Simulation summary

- Mn adatom on freestanding pristine 1H-WSe2 monolayer, biaxially stretched by 6%: rev-vdW-DF2 on r²SCAN+rVV10 geometries (remark: the same calculation in r2SCAN+rVV10 missed its lab check) binding energy (at its deepest site, against the free atom, positive if bound) 2.37 eV, energy relative to the free atom (at the transition state for passing through) -0.68 eV
- single Ca atom on free-standing monolayer 1H-MoSe2 with a V_MoSe6 vacancy complex (one Mo and its six Se neighbours missing): RPBE on r²SCAN+rVV10 geometries (remark: the same calculation in r2SCAN+rVV10 missed its lab check; the empty opening is metastable) binding energy (at its deepest site, against the free atom, positive if bound) 4.65 eV, energy relative to the free atom (at the transition state for passing through) -4.40 eV, energy relative to an adatom on the pristine sheet (at its deepest site) -4.21 eV, energy relative to an adatom on the pristine sheet (at the transition state for passing through) -3.96 eV
- Ru (P63/mmc), W-N pair (W on Ru's site and interstitial N), 96-site supercell, 3.63 Å apart, sharing 2 host neighbours, N beside 6 Ru: RPBE on rescaled r²SCAN geometries (remark: not checked against measurements; may not be converged with the k-mesh) binding energy (positive if they attract) 0.024 eV
- nickel monoaluminide (#221), Si-O pair (Si on Al's site and O off-centre on a vacant Ni site), CsCl-type, 108-site supercell, r = 2.63 Å (lattice-site spacing 2.48 Å), sharing 1 host neighbour(s), O environment 3 Al, 1 Ni: r2SCAN meta-GGA (remark: not checked against measurements; may include binding to the vacancy beside O) binding energy (positive if they attract) -0.271 eV
- aluminium (#225), Mg-O pair (Mg on Al's site and interstitial O), 108-site supercell, pair separation 4.39 Å, 1 common host neighbor, O coordinated by 4 Al: RPBE on rescaled r²SCAN geometries (remark: not checked against measurements; may not be converged with the k-mesh) binding energy (positive if they attract) 0.025 eV
- Y/1H-MoSe2 free-standing monolayer with a four-Se vacancy cluster made of two adjacent empty columns (one Y atom): r²SCAN+rVV10 (remark: this method missed its lab check) binding energy (at its deepest site, against the free atom, positive if bound) 6.30 eV, energy relative to bulk Y (at its deepest site) -1.96 eV, energy relative to an adatom on the pristine sheet (at its deepest site) -4.14 eV
- molybdenum (#229), Ti-P pair (Ti on Mo's site and P on Mo's site), 108-site supercell, 2.73 Å apart on lattice sites 2.73 Å apart, no shared host neighbours: r2SCAN meta-GGA (remark: this method missed its lab check on indium's pairs in Cu and Ag) binding energy (positive if they attract) -0.108 eV
- one Se atom on free-standing graphene with a divacancy rebuilt as three pentagons and three heptagons: RPBE-D3(0) on r²SCAN+rVV10 geometries (remark: barely checked against measurements) binding energy (at its deepest site, against the free atom, positive if bound) 1.25 eV
- ruthenium monoaluminide (#221), Cu-O pair (Cu on Ru's site and interstitial O), structure type: CsCl, supercell size: 108 sites: PBEsol on rescaled r²SCAN geometries (remark: not checked against measurements; the interaction reaches far, so further shells and periodic images may matter) binding energy (of the most stable configuration found, positive if they attract) 0.075 eV
- copper (#225), Co-H pair (Co on Cu's site and interstitial H), supercell of 108 sites, pair distance 1.63 Å, 3 shared host neighbours, H with 3 neighbouring Cu: PBEsol on rescaled r²SCAN geometries (remark: not checked against measurements; the functionals find different magnetic states) binding energy (positive if they attract) 0.040 eV
- one F atom on free-standing pristine monolayer 1H-MoS2: r²SCAN+rVV10 (remark: barely checked against measurements) binding energy (at its deepest site, against the free atom, positive if bound) 1.38 eV, energy relative to ½ F2 (at its deepest site) -0.54 eV
- copper dialuminide (#140), Mn-N pair (Mn on Cu's site and interstitial N), θ-phase, 96 lattice sites per supercell, pair distance 2.98 Å, sharing 2 host neighbours, N sitting next to 4 Al atoms: RPBE on rescaled r²SCAN geometries (remark: not checked against measurements; the functionals find different magnetic states; may not be converged with the k-mesh) binding energy (positive if they attract) -0.090 eV
- single Cs atom on free-standing ML 1T-HfSe2 with a top-bottom Se vacancy pair at the shortest possible separation: HSE06+rVV10 on r²SCAN+rVV10 geometries (remark: the same calculation in r2SCAN+rVV10 missed its lab check; the empty opening is metastable) binding energy (at its deepest site, against the free atom, positive if bound) 2.73 eV, energy relative to the free atom (at the transition state for passing through) 0.27 eV, energy relative to an adatom on the pristine sheet (at its deepest site) 0.07 eV, energy relative to an adatom on the pristine sheet (at the transition state for passing through) 3.07 eV
- Co (Fm-3m), Ti-O pair (Ti on Co's site and interstitial O), 108-site supercell, 1.83 Å apart, sharing 3 host neighbours, O beside 3 Co: r2SCAN meta-GGA (remark: not checked against measurements; r2SCAN overstates cobalt's moment) binding energy (positive if they attract) -0.117 eV
- NiSi (Pnma), H-O pair (interstitial H and O off-centre on a vacant Ni site), MnP type structure, 96-site supercell, 2.53 Å apart, sharing no host neighbours, H beside 1 Si and 2 Ni, O beside 3 Si: RPBE on rescaled r²SCAN geometries (remark: not checked against measurements; may include binding to the vacancy beside O) binding energy (positive if they attract) 0.413 eV
- elemental rhodium (#225), C-O pair (interstitial C and interstitial O), supercell: 108 sites, separation: 2.24 Å, shared host neighbors: 3, Rh neighbors: 6 for C, 4 for O: RPBE on rescaled r²SCAN geometries (remark: not checked against measurements; may not be converged with the cell's size) binding energy (positive if they attract) -1.307 eV